We ran PET-OMat-S (machine-learned potential) on La2Cu2Sn (space group Immm) and found that its bulk modulus is 58 GPa.

We ran GGA-PBEsol on KGaPH (space group P3m1) and found that its bulk modulus is 39 GPa.

We ran LDA on Na2LiTaS4 (space group P-42m, #111) and found that its bulk modulus is 11 GPa.

When Zn4S2SeTe (space group I-4, #82) is calculated with Stillinger-Weber (force field), the bulk modulus is 82 GPa.

We ran PBE0+SOC on Ba2SrIn3Sn3H3 (space group R3, #146) and found that its bulk modulus is 38 GPa.

When Zn3TeS2 (space group I212121) is calculated with PET-OMat-S (machine-learned potential), the bulk modulus is 63 GPa.

We ran GGA-PBEsol on Na2Ta2SeS3 (space group P3m1, #156) and found that its bulk modulus is 82 GPa.

When Ga2TeS (space group R3m) is calculated with rev-vdW-DF2, the bulk modulus is 27 GPa.

We ran GGA-PBEsol on TaAg2 (space group Cmcm, #63) and found that its bulk modulus is 162 GPa.

We ran optPBE-vdW on Ca3PbF8 (space group Pm-3m) and found that its bulk modulus is 77 GPa.

We ran PET-OMAD-S (machine-learned potential) on Ta3AlC (space group Cmcm, #63) and found that its bulk modulus is 193 GPa.

When HfNb3S8 (space group C2/m, #12) is calculated with rVV10, the bulk modulus is 45 GPa.

When HfTi2AlC4 (space group Pmmm) is calculated with GGA-PBEsol, the bulk modulus is 237 GPa.

When MgCd2HgS4 (space group Pm, #6) is calculated with GGA-PBEsol, the bulk modulus is 60 GPa.

When TiNbMoGa (space group P4mm) is calculated with GGA-PBEsol, the bulk modulus is 175 GPa.

When ordered Cd0.8Mg0.2Se (space group I-4m2, #119) is calculated with GGA-PBEsol, the bulk modulus is 51 GPa.

We ran GGA-PBEsol on SnAs (space group P6_3/mmc, #194) and found that its bulk modulus is 55 GPa.

We ran HSE on MgLaGa2 (space group P4/mmm, #123) and found that its bulk modulus is 55 GPa.

When Hf8TeSeS2 (space group Imm2, #44) is calculated with SevenNet-l3i5 (machine-learned potential), the bulk modulus is 110 GPa.

When SnSi2Ge3 (space group I-4m2, #119) is calculated with GGA-PBEsol, the bulk modulus is 70 GPa.

We ran PET-OMAD-S (machine-learned potential) on NbPt3 (space group Pm-3m, #221) and found that its bulk modulus is 247 GPa.

When Ca2AuAg (space group P4/mmm, #123) is calculated with PET-OMAD-S (machine-learned potential), the bulk modulus is 48 GPa.

We ran HSE12s on MgRhCuGa (space group F-43m, #216) and found that its bulk modulus is 128 GPa.

We ran GGA-PBEsol on BaScCuTe3 (space group P2_1/m, #11) and found that its bulk modulus is 40 GPa.

When BaCaNi (space group P2_1/m, #11) is calculated with GGA-PBEsol, the bulk modulus is 18 GPa.

When Sc2Se3 (space group R-3c) is calculated with PET-MAD-S 1.6 (machine-learned potential), the bulk modulus is 70 GPa.

When BaAuSi3 (space group I4mm, #107) is calculated with HSE, the bulk modulus is 82 GPa.

We ran r²SCAN on ordered Mg0.8Cd0.2S (space group I-4m2, #119) and found that its bulk modulus is 61 GPa.

We ran GGA-PBEsol on Nb3Ru6In2Ga (space group Immm, #71) and found that its bulk modulus is 240 GPa.

We ran PET-OMat-S (machine-learned potential) on CdY4Se7 (space group Cm, #8) and found that its bulk modulus is 60 GPa.

We ran r²SCAN on Nb3Pd (space group Pm-3n, #223) and found that its bulk modulus is 197 GPa.

We ran PET-OMat-S (machine-learned potential) on Al2B6N5P3 (space group P3m1, #156) and found that its bulk modulus is 200 GPa.